We ran HISS on a (0001) film of Rh2Pd3 (about 11 Å thick ({111} on the underlying cubic axes), with Co for the outermost Rh) and found that its net magnetization is 1.06 μB per atom.
We ran r2SCAN on a (11-20) slab of WV₄ (R-3m, rhombohedral) (8.5 Å thin film) and found that its γ_surf is 2.80 J/m².
When a Se dopant on a Te site (3-fold site) in In₂Te₃ (Cm, monoclinic) (1 in every 21 substituted) is calculated with PBEsol, the substitutional energy is -0.32 eV.
When an Au dopant on an Ir site in PtIrMo₆ (Pm-3, cubic) (1 in every 4 substituted) is calculated with PET-OMat-S (machine-learned potential), the substitutional energy is 1.07 eV.
We ran HSE06 on the (11-20) surface of Al2PSb (R3m) (10.3 Å film) and found that its ionization potential (IP) is 5.38 eV.
When a (010) slab of VBaS₃ (Cmc2₁, orthorhombic) (17.1 Å thin film) is calculated with PBEsol+DMFT, the largest persistent d-electron local moment in the paramagnet is 0.891 Bohr magnetons, the largest instantaneous d-shell magnetic moment is 1.883 Bohr magnetons and the quasi-particle mass in units of the bare band mass is 1.809.
We ran r2SCAN on the (100) surface of MgAg2SiTe4 (I-42m) (9.4 Å film) (remark: doubtful: the cells may differ in a second way, such as a distortion that only some of them made, so their differences needn't come from the stated change) and found that its ionization potential (IP) is 5.36 eV.
When Sn₂Sr₃BaO₈ (Cm, monoclinic) is calculated with MGGAC (remark: doubtful), the directionally averaged hole effective mass (harmonic mean) is 5.080 m_e.
We ran optPBE-vdW on an ultrathin sheet of Sn₃VS₃Se₅ (Pm, monoclinic) (2 ML) and found that its near-Fermi-level density of states (DOS, window half-width ≈ 0.2 eV) is 0.291 states/eV per atom, its spin polarisation near the Fermi level is 57.37 % and its maximum site-projected spin moment is 0.971 Bohr magnetons.
When the (001) surface of Bi3Te2Se2 (C2/m) (14.8 Å film) is calculated with r2SCAN, the average nearest-neighbor distance is 2.910 Å, the separation of the film's two opposite outermost atomic planes is 13.51 Å and the min. internuclear distance is 2.816 Å.
When a Fe dopant on a Co site (site 1 of 2) in Co₃C₂Se₂O₁₀ (C2/m, monoclinic) (1 in every 6 substituted) is calculated with PBEsol, the total spin moment per cell is 19 Bohr magnetons and the maximum site-projected spin moment is 3.564 Bohr magnetons.
We ran HISS on a (11-20) slab of Y₂MgGeO₆ (R-3, rhombohedral) (10.8 Å thin film) and found that its calculated VBM–CBM gap is 5.84 eV.